* oxygen vacancy near the a-HfO2/a-In3GaZn2O8 interface, d = 2.5 Å from interface 1 into a-In3GaZn2O8, first shell 3 In / 1 Zn: HSE06 (remark: one site in one model; a metastable level; the glass itself may hold the carrier; this method missed its lab check) vertical CTL (0 → +1) referenced to the VBM of a-In3GaZn2O8 1.06 eV, energy gained by relaxing the defect in charge state +1 from the geometry of charge state 0 1.07 eV, ΔQ (+1/0) 4.7 amu^½ Å